DFT results

r2SCAN gives SrCaSn [Pnma] a density of 3.90 g/cm³, an energy above competing phases of -36 meV/atom and a cohesive energy of 3.18 eV/atom. r²SCAN+U gives LiMnTiO$_{4}$ [C2/c] a shear modulus of 67 GPa and a Young's modulus of 170 GPa. r²SCAN+rVV10 gives In$_{7}$AlSe$_{20}$ [Cm] a density of 5.22 g/cm³, an energy above competing phases of 51 meV/atom and a cohesive energy of 3.19 eV/atom. a search for surface states (r²SCAN+rVV10) gives alpha-silver antimony sulfide [C2/c] (face: (0 0 1), atoms: as cut) a calculated gap at the face of 0.61 eV. r2SCAN gives the (100) surface plane of Ti$_{3}$GeO$_{8}$ [P2/m] a surface energy of 0.9 J/m². HSE06 gives LiYI$_{4}$ [P2/c] a calculated band gap of 4.0 eV. HSE06 gives tetragonal platinum(II) sulfide a calculated least direct gap of 1.76 eV and a calculated band gap with spin-orbit coupling of 1.48 eV. Measurements on it find an optical gap of 0.8 eV (300 K, direct) and an optical gap of 0.8 eV (298 K). r²SCAN+rVV10 gives PbYCuS$_{3}$ [Pnma] a bulk modulus of 64 GPa.